Simulation summary

PBE gives the (110) facet of CoPt2Ni intermetallic (Pmmm) (4.4 Å film) an average distance from each atom to its closest neighbor of 2.564 Å, a slab thickness d between the centres of the outermost atoms of 2.200 Å and a minimum interatomic distance of 2.519 Å.